Simulation summary

According to dielectric-dependent r2SCAN hybrid on r2SCAN geometries, interstitial F at the As core of the 30° Shockley partial in GaAs (space group F-43m) (Burgers vector 1/6⟨112⟩, line along ⟨110⟩, glide plane (111), core structure: glide set, with its core atoms paired along the line, one defect per 16.0 Å of line) (remark: the same calculation in r2SCAN missed its lab check in Si; includes the potential of a charged line, which depends on the cell) has a binding energy to the dislocation (positive if they attract, charge -1) of 1.16 eV.
According to DFT-r2SCAN, H_i at the core of the undissociated screw dislocation in SiC (space group #216) (Burgers vector 1/2⟨110⟩, line along ⟨110⟩, core structure: glide set, reconstructed with a double period, one defect per 12.3 Å of line) (remark: this method missed its lab check in Si) has a binding energy to the dislocation (positive if they attract, Fermi level 0.28 eV above the valence band) of 2.15 eV and a binding energy to the dislocation (positive if they attract, Fermi level 1.72 eV above the valence band) of 2.02 eV.
At the HSE06 on r2SCAN geometries level, copper on the germanium site at the undissociated screw dislocation in Ge (space group #227) (Burgers vector 1/2⟨110⟩, line along ⟨110⟩, core structure: glide set, reconstructed with a double period, one defect per 16.1 Å of line) (remark: the same calculation in r2SCAN missed its lab check in Si; an electronic state is unsure) shows a binding energy to the dislocation (positive if they attract, Fermi level 48% of the way up the gap, charge -1 at the core and -2 in the bulk) of 1.22 eV and a binding energy to the dislocation (positive if they attract, charge -1) of 1.23 eV.